DFT results

r²SCAN+SOC run on rhombohedral Sn₂SiC (space group No. 160) finished: formation energy = 0.50 eV/atom
BEEF-vdW run on tetragonal Ag₆Si (space group No. 123) finished: formation energy = 0.13 eV/atom
r²SCAN run on orthorhombic Ce₂O₂Cl₅ (space group No. 65) finished: volume = 27.1 Å³/atom
HSE06+D3(BJ) run on trigonal FeNiTe (space group No. 164) finished: density of states within about 0.2 eV of the Fermi level = 0.293 states/eV per atom, spin polarisation near the Fermi level = -3.50 %, largest spin moment on one atom = 3.069 μB
r²SCAN run on tetragonal MgSc₂TiO (space group No. 123) finished: density = 3.516 g/cm³, mean distance to the nearest neighbour = 2.349 Å, lattice constant a = 4.474 Å, lattice constant c = 4.201 Å, mean distance from the Ti site to its 2 nearest neighbours = 2.100 Å
rev-vdW-DF2 run on monoclinic HSbS₂ (space group No. 12) finished: lowest optical phonon at the zone centre (negative if imaginary) = 44.76 cm⁻¹, onset of strong absorption (10 per μm) = 2.261 eV, reflectance at 589 nm = 35.16 %, refractive index at 589 nm = 3.880, extinction coefficient at 589 nm = 0.346, refractive index at 193 nm = 1.042
SevenNet-0 (machine-learned potential) run on orthorhombic TaCr₂Co₅ (space group No. 65) finished: bulk modulus = 195 GPa
DD-r²SCANH run on triclinic C₁₆H₁₁ITe (space group No. 1) finished: calculated smallest direct gap = 2.165 eV